Calculated properties

a free-standing Hf₀.₅Zr₀.₅O₂ slab (parent phase: monoclinic P21/c, orientation: (111), cation layers: 6) (Hf and Zr in alternate planes, bare, doped with 2 Gd for Hf and 1 O vacancy per 49 Å² cell, dopants in the outermost cation layer) was studied in r2SCAN on r2SCAN+rVV10 geometries (remark: not checked against measurements), where its solution energy (taking up bixbyite Gd2O3 and giving off monoclinic HfO2) equals -0.403 eV per Gd and its change on doping in the vacuum-level step (face near the dopants minus far face) equals -0.34 eV.
Within PBEsol on r2SCAN+rVV10 geometries, a vacuum-separated HfO₂ (001) slab containing 6 cation planes and constructed from the antipolar orthorhombic structure (space group Pbca) (indexed on a 10.0 × 5.2 × 5.0 Å cell, bare, doped with 2 Gd for Hf and 1 O vacancy per 52 Å² cell, dopants in the second cation layer) (remark: not checked against measurements; includes a move of the O vacancy to the surface) is found to have a solution energy (taking up bixbyite Gd2O3 and giving off monoclinic HfO2) of -0.004 eV per Gd and a change on doping in the vacuum-level step (face near the dopants minus far face) of 0.03 eV.
a free-standing rutile (P42/mnm) TiO₂(110) slab with 6 cation layers (2×1 cell, bare, doped with 2 Gd for Ti and 1 O vacancy per 38 Å² cell, dopants in the second cation layer) was studied in r2SCAN on r2SCAN+rVV10 geometries (remark: not checked against measurements), where its solution energy (taking up bixbyite Gd2O3 and giving off rutile TiO2) equals 0.482 eV per Gd and its change on doping in the vacuum-level step (face near the dopants minus far face) equals 0.28 eV.